First-principles data

compound	space group	case	theory	result
TaMoC2	P-6m2, no. 187	Ta_Mo^{0} defect, 36-atom host supercell	PBEsol	electronic density of states near the Fermi level (within about 0.4 eV) 0.544 states/eV per atom
anatase HfO2	-	(001)-oriented surface, 13.2 Å thick	MACE-MPA-0 (machine-learned potential)	surface energy per unit area 1.23 J/m²